We ran harmonic transition-state theory on optB88-vdW//rev-vdW-DF2 on the reaction Si₂H₆* → 2 SiH₃* on Si-terminated tetragonal MoSi₂(112) precovered with 6.5 Br per nm² (simulation cell of 1.24 nm² in the surface plane) (remark: the same calculation in rev-vdW-DF2 missed its lab check on clean surfaces' barriers; the surface itself rearranges; the layer has a lower arrangement that the search missed; DFT didn't follow the whole path) and found that its decadic logarithm of the forward rate coefficient in s⁻¹ at 200 °C is -8.9, its decadic logarithm of the forward rate coefficient in s⁻¹ at 300 °C is -5.5 and its decadic logarithm of the forward rate coefficient in s⁻¹ at 400 °C is -3.1.
We ran PBEsol ΔSCF on r2SCAN geometries on an added N atom (bonded to 3 Hf at 2.09 to 2.14 Å and 1 Ti at 2.11 Å; 2.2 Å into the amorphous HfO2 from the electrode's outer plane) at interstitial N (2.2 Å into the amorphous HfO2 from the electrode's outer plane) in a stack of amorphous HfO₂ film with TiN(001) top and bottom electrodes (remark: atoms' shifts narrowly missed their lab check; one small model of the interface; the stack has a lower, rebuilt form; includes a wider rearrangement of the stack) and found that its Fermi-level-referenced N 1s binding energy (calibrated with one measured line) is 396.58 eV, its N 1s core-level shift (CLS) referenced to the mean binding energy within the electrode in the absence of the defect is -0.78 eV, its initial-state N 1s CLS vs. the mean electrode-interior line without the defect is -1.19 eV and its final-state contribution to the N 1s core-level shift relative to the mean line inside the electrode without the defect is 0.41 eV.
We ran DD-r2SCAN on a fluorine-for-oxygen substitution next to interstitial hydrogen in ordered Hf₀.₅Zr₀.₅O₂ (space group #7) (on the O sublattice with 1 Hf and 2 Zr neighbours, average bond length 2.11 Å, total magnetization 1 μB for q = +1 and 0 μB for q = 0, in a metastable structure at q = +1) (remark: one charge is never the lowest (negative U); such values missed their lab check) and found that its lattice relaxation energy in charge state +1, starting from the relaxed structure of charge state 0 is 1.67 eV, its Huang-Rhys parameter for charge state +1, from the relaxed geometry of charge state 0 is 47, its effective harmonic phonon energy of the q = +1 potential energy curve in the +1/0 configuration coordinate diagram is 32 meV, its lattice relaxation energy in charge state 0, starting from the relaxed structure of charge state +1 is 2.01 eV, its Huang-Rhys parameter for charge state 0, from the relaxed geometry of charge state +1 is 46 and its effective harmonic phonon energy of the q = 0 potential energy curve in the +1/0 configuration coordinate diagram is 40 meV.
We ran r2SCAN on an O atom (bonded to 3 Ga; 3.17 Å from the defect) at an O vacancy holding one H (charge -1; as H on metal; the missing O was bonded to 3 Ga; nearest metals Ga at 2.0 Å, Ga at 2.2 Å, Ga at 2.2 Å, Ga at 3.4 Å and In at 3.5 Å) in a-In-Ga-O (cation ratio In:Ga = 1:5) (remark: not checked against measurements; a learned potential made the glass; it may ionize in a larger cell; metals trap two of the electrons, and in HSE06 such forms are almost never as stable as charge +1; without the cell's charged background, about 0.2 eV higher per unit of positive charge; with the core hole its sign may differ) and found that its initial-state oxygen 1s core-electron binding energy minus its mean value in the film without defects is 0.24 eV and its O 1s BE shift (initial state only, same atom, defective minus pristine) is 0.19 eV.
When the F-43m phase of BAs with Zn-for-B substitution at 6.25% of the B positions (doping level 2.3×10²¹ cm⁻³) (periodic dopants in the neutral charge state, lattice vectors of the r2SCAN-relaxed undoped host, spin-orbit effects omitted) is calculated with TASK on r2SCAN geometries (remark: not checked against measurements), the number of free holes per dopant atom is 1.
When Zn-Zr co-doped wurtzite AlN with 16.7% Zn and 16.7% Zr on the cation sites ((0001) film, +3% biaxial strain, one Al₃₂Zn₈Zr₈N₄₈ SQS, lowest-barrier unconstrained switching path found, 48 f.u.) is calculated with r2SCAN+rVV10, the volume per cation site at the transition state is 23.39 Å³, the c/a at the transition state is 1.480 and the calculated bandgap energy (at the transition state) is 1.96 eV.
We ran rev-vdW-DF2 on the Al(CH₃O)I* → AlI* + CH₃O* step on Al-terminated D0₂₃ ZrAl₃(110) (remark: this method puts whole depositions too far uphill) and found that its reaction energy for separately adsorbed reactants and products is 0.30 eV.
We ran r2SCAN on a Ga atom (with a share of the trapped electrons; neighbours O at 1.88 and 1.92 Å; H at 1.69 Å; nearest metal Ga at 2.47 Å; 1.09 Å from the defect) at an O vacancy holding one H (charge -1; as H on metal; the missing O was bonded to 2 Ga and 2 Zn; nearest metals Ga at 1.1 Å, Ga at 1.7 Å, Zn at 2.3 Å, Zn at 2.4 Å and Zn at 3.5 Å) in a-Ga-Zn-O (cation ratio Ga:Zn = 1:1) (remark: not checked against measurements; a learned potential made the glass; metals trap two of the electrons; without the cell's charged background, about 0.2 eV higher per unit of positive charge; with the core hole its sign may differ) and found that its initial-state gallium 1s core-electron binding energy minus its mean value in the film without defects is 0.30 eV and its Ga 1s BE shift (initial state only, same atom, defective minus pristine) is 0.22 eV.
We ran PBEsol on diffusion of the Si vacancy along the coincidence interface of B20 CoSi(001) with Ta-terminated WC-type TaN(0001) (8:21 coincidence cell, rotation angle 0°, TaN strained by -0.5% and -1.5%) (remark: the same calculation in r2SCAN missed its lab check; an idealized interface; not relaxed in its magnetic state; the interface was relaxed in a higher electronic state) and found that its migration barrier E_m, [100] direction is 2.21 eV, its migration barrier E_m, [010] direction is 2.21 eV, its minimum migration barrier over directions, relative to the bulk value is 1.18 eV and its migration barrier in the easiest direction minus the bulk's, plus the segregation energy is -0.51 eV.
When a lithium-for-aluminum substitution in aluminium nitride (charge +1, spin 3/2, about C3v symmetry, nucleus: Al with 4 N at 1.87 to 1.91 Å, 3.14 Å from the atom with the most spin, mean of 3 alike) is calculated with PBEsol on HSE06 geometries (remark: the isotropic part lacks core polarization), the ²⁷Al isotropic hyperfine coupling constant is -3.02 MHz and the ²⁷Al dipolar hyperfine coupling b (A_∥ = a_iso + 2b) is 0.46 MHz.
When an O atom (bonded to 4 In; 3.77 Å from the defect) at interstitial H (charge +1; as a hydroxyl; nearest metals Ga at 2.4 Å, Zn at 2.4 Å, Zn at 2.7 Å, In at 3.0 Å and In at 3.2 Å) in amorphous multicomponent oxide with In, Ga and Zn cations in a mole ratio of 3:1:1 is calculated with r2SCAN (remark: such values missed their lab check; a learned potential made the glass), the C_Q(¹⁷O) is 1.22 MHz and the EFG tensor asymmetry is 0.82.
We ran RPBE//r2SCAN+rVV10 on the etch step (*Si)(*SiH)Si(OH)2 + H2O2(g) → (*Si)Si(OH)3 + *SiH(OH) (H2O2 breaking the Si-Si chain bond; once the site has reacted with 1 H2O) on Si(110) with a single hydrogen atom chemisorbed on each first-layer silicon atom (periodic slab with a lateral area of 1.25 nm²) (remark: not checked against measurements) and found that its product energy minus the sum of the isolated reactant energies is -3.40 eV and its reaction energy from separated reactants to product at the most favorable site found is -3.58 eV.
We ran optB88-vdW//rev-vdW-DF2 on the reaction SiH3N(CH3)2* → SiH2N(CH3)2* + H* on Si-terminated PtSi(011) (axes b < a < c) precovered with 3.8 CH3 per nm² (simulation cell of 1.58 nm² in the surface plane) (remark: the same calculation in rev-vdW-DF2 missed its lab check on clean surfaces' barriers) and found that its energy barrier for the surface reaction from the adsorbed initial state is 0.48 eV and its TS energy shift, covered minus clean surface, gas-referenced is 0.38 eV.
We ran RPBE//rev-vdW-DF2 on the reaction Mo(CH2CHCH2)Cp(CO)2* + H* → MoCp(CO)2* + CH3CHCH2* on Mo(110) precovered with 4.6 H per nm² (simulation cell of 1.75 nm² in the surface plane) (remark: a bond is so stretched that an adsorbate may be little more than its pieces; an adsorbed state may be short-lived; a lower path, on which other bonds change too, may exist; the barrier may be too low, as DFT didn't follow the whole path; DFT didn't follow the whole path) and found that its barrier height from the separately adsorbed reactants is 1.04 eV.
When La substituting for Ni in amorphous Ni₆₀Nb₄₀ (arithmetic mean over sites) is calculated with r2SCAN (remark: a learned potential made the glass), the q_Bader(La) is 0.78 e, the QTAIM atomic volume of La is 19.0 Å³, the atomic magnetic moment of La is 0 μ_B and the first-neighbour distance of the La atom is 2.51 Å.
We ran HSE06 on r2SCAN geometries on an O atom (bonded to 2 Ga and 1 Zn; 3.30 Å from the defect) at an O vacancy (charge 0; the missing O was bonded to 2 Ga and 2 Zn; nearest metals Zn at 2.1 Å, Ga at 2.2 Å, Ga at 2.2 Å, Zn at 2.3 Å and Ga at 3.5 Å) in a-Ga-Zn-O (cation ratio Ga:Zn = 2:1) (remark: such values missed their lab check; a learned potential made the glass) and found that its C_Q(¹⁷O) is 4.77 MHz.
When La on Hf's site next to interstitial H in HfO2 (space group Pca21) (charge +1, spin 1/2, about C1 symmetry, nucleus: H with 1 O at 0.97 Å, 2 Hf at 2.40 to 2.43 Å and 1 La at 2.87 Å, part of the defect, 3.94 Å from the atom with the most spin) is calculated with HSE06 (remark: a lower, rearranged state exists; the electron may be partly the host's own), the isotropic component of the ¹H hyperfine tensor is -0.23 MHz, the axial component b of the ¹H hyperfine tensor (with A∥ = a + 2b) is 0.88 MHz and the Voronoi spin population of the atom is 0.000 electrons.
When the band of the Hf-O stretch of O bonded to Hf and La (mixed with the motion of the slab's own bonds; one mode per cell) at the reacting site after the step La-O-H* + Hf(NMe2)4 → La-O-Hf(NMe2)3* + HNMe2 (earlier: LaCp3 binds at O-H and loses Cp as CpH, then H2O replaces the grafted group's Cp with OH, releasing CpH (twice)) on α-cristobalite SiO2(101) with 4.9 single silanols per nm² (1.6 nm² cell) is calculated with r2SCAN+rVV10 (remark: other bonds also changed, which the equation doesn't show; the product may have lower forms; less sure, as it couples to atoms that were held), the fraction of the band's vibrational character from the assigned motion is 47 %.
When the surface step chd* → cyclo[CH₂CHCHCHCHCH]* + H* on the Rh(111) surface carrying 3.0 preadsorbed PF₃ per nm² (1.01 nm² cell, chd: 1,3-cyclohexadiene) is calculated with optB88-vdW//rev-vdW-DF2 (remark: the same calculation in rev-vdW-DF2 missed its lab check on clean surfaces' barriers; the saddle is mainly another motion than the bond's breaking), the energy barrier for the surface reaction from the adsorbed initial state is 0.39 eV.
We ran r2SCAN on zirconium(III) nitride (space group #225) ((110)[11̄0] shear at a constant hydrostatic pressure of 4 GPa, other stress components relaxed, stress and strain relative to the hydrostatic state) and found that its normal strain ε_n across the shear plane at γ = 1.4% is 0.0 %, its normal strain ε_n across the shear plane at γ = 3.5% is 0.2 %, its normal strain ε_n across the shear plane at γ = 7% is 0.8 % and its normal strain ε_n across the shear plane at γ = 10.5% is 1.8 %.
When randomly distributed Hf_W substitutional defects in wolfram (space group #229) (3.0 defects per 100 lattice sites) is calculated with r2SCAN on PBEsol geometries, the approximate percentage of the projected density of states at E_F on W atoms is 97 % and the approximate percentage of the projected density of states at E_F on Hf atoms is 3 %.
When Bi on Ag's site in Ag (space group Fm-3m) is calculated with r2SCAN, the Bi Bader charge is 0.19 e, the Bi magnetic moment is 0 μ_B, the Ω_rel is 12.4 Å³ and the nearest Bi–Ag separation is 2.99 Å.
When interstitial nitrogen in titanium diboride (space group #191) (lowest-energy site, N coordinated by 2 B, host B pushed off lattice sites) is calculated with r2SCAN (remark: rough, from a coarse k-mesh), the Ω_rel is 11.8 Å³.
We ran r2SCAN+rVV10 on a single Ti adatom on bare C54-TiSi2(001) (remark: this method missed its lab check on barriers; the adatom is metastable, as it's lower once it enters or rearranges the surface; it may sink or react before it hops; a lower route may have been missed; the thin slab distorts; the surface is metastable, as it has a lower form) and found that its second-lowest directional hopping barrier for surface diffusion is 0.801 eV.
We ran PBEsol ΔSCF on r2SCAN geometries on a silicon antisite on the hafnium site next to an yttrium-for-hafnium substitution in hafnon (hafnium(IV) silicate) (charge -1, atom: O with 2 Si at 1.63 to 1.72 Å and 1 Y at 2.25 Å, 1.7 Å from the defect) (remark: such values missed their lab check) and found that its O 1s core-level binding energy shift from the defect-free crystal is 0.65 eV.
We ran RPBE//rev-vdW-DF2 on the reaction cyclo[CH(CH2CH3)CH2CH2CH2CH2]* → cyclo[C(CH2CH3)CH2CH2CH2CH2]* + H* on Al-terminated Ni2Al3(10-11) (remark: the reactant is unbound in this method, so this means little) and found that its energy barrier for the surface reaction from the adsorbed initial state is 1.89 eV.
We ran HISS on substitutional gallium (Ga_Hf) near the interface in an amorphous HfO₂-on-InGa₃Zn₂O₈ stack, both layers amorphous (2.6 Å into the amorphous HfO2 from interface 2, at a site bonded to 6 O, Fermi level at the VBM of amorphous InGa3Zn2O8, against α-Ga and hcp Hf) (remark: one site in one model; a hybrid's energy for a metal is a doubtful reference; not checked against measurements) and found that its formation energy for a defect charge of -1 is 8.45 eV.
When polar orthorhombic Hf₀.₅Zr₀.₅O₂ (space group Pca2_1) with 12.5% of the cations replaced by Y and 6.25% of the anions replaced by F (fully relaxed, single Hf₁₄Zr₁₄Y₄O₆₀F₄ SQS) is calculated with PBEsol (remark: not checked against measurements), the isotropic aggregate bulk modulus, (K_V + K_R)/2 is 202 GPa and the G_H is 98 GPa.
When the reaction Si-CH3 + HBr → Si-Br + CH4 of one molecule with one Si-CH3 bond in a-SiC:H with 42 at.% H (modeled as Si₄₀C₄₄H₆₀) (one 1.89 Å bond taken as typical, Si (attacked, 4 C neighbours) and C (leaving, 3 H and 1 Si neighbours at 111°, 111° and 112° to the bond), molecule at the site, pre-reaction) is calculated with r2SCAN+rVV10 (remark: the glass is a bond-switching model), the Bader atomic charge Q of the attacked silicon centre is 2.73 e, the atoms-in-molecules (AIM) net charge of the leaving carbon is -0.71 e, the atoms-in-molecules (AIM) net charge of the molecule's bromine is -0.30 e and the Bader charge on the transferred H atom is 0.21 e.
When a Zn atom (bonded to 5 O; to 4 O without the defect; 2.53 Å from the defect) at interstitial H (charge +1; as a hydroxyl; nearest metals Zn at 2.4 Å, Zn at 2.4 Å, Zn at 2.5 Å, Zn at 2.7 Å and In at 2.7 Å) in amorphous multicomponent oxide with In, Ga and Zn cations in a mole ratio of 1:1:4 is calculated with LAK on r2SCAN geometries (remark: such values missed their lab check; a learned potential made the glass), the ⁶⁷Zn quadrupole coupling C_Q (eQV_zz/h) is 19.0 MHz.
We ran RPBE on Fe at the Σ5 symmetric tilt grain boundary on the (210) plane with [001] tilt axis in fcc Cu (area per solute atom of 0.86 nm²) (remark: only its sign in r2SCAN was checked against measurements) and found that its free-surface minus interface segregation energy per solute atom (Rice-Wang, negative = embrittling), with the solute at its as-cleaved surface site is 0.34 eV.
We ran HSE06 on Re on Si's site in ZrSiO4 (space group I41/amd) and found that its ZPL position for hole capture by a center of charge 0 is 3.73 eV, its reorganization energy for hole capture by the q = 0 defect is 1.15 eV, its mean energy of the phonons coupled to hole capture by a centre of charge 0 is 85 meV, its lower bound on the electron–phonon coupling strength (Huang–Rhys S) for hole capture at defect charge 0 is 13.6, its ΔE_b (classical, nonradiative hole capture, q = 0) is 1.45 eV and its vertical emission energy for radiative hole capture by the 0 state is 2.58 eV.